Calculated properties

FeRh2Ge (space group I4/mmm), (100) surface, 5.9 Å film
functional: PBEsol+DMFT
largest long-lived d-shell local moment in the paramagnetic state: 2.933 μ_B
largest instantaneous d-electron local moment: 3.044 μ_B

tetragonal Ni6Sb (space group P4/mmm)
functional: PBEsol+DMFT
largest long-lived d-shell local moment in the paramagnetic state: 0.331 μ_B
largest instantaneous d-electron local moment: 1.035 μ_B

monoclinic Ta6CoC3S6 (space group C2/m), neutral missing S atom (site 2 of 2), 32-atom host supercell
functional: PBEsol+DMFT
largest long-lived d-shell local moment in the paramagnetic state: 1.696 μ_B
largest instantaneous d-electron local moment: 1.866 μ_B

PdCuBr6 (space group C2/m)
functional: PBEsol+DMFT
largest long-lived d-shell local moment in the paramagnetic state: 0.033 μ_B
largest instantaneous d-electron local moment: 1.006 μ_B
quasi-particle mass in units of the bare band mass: 1.004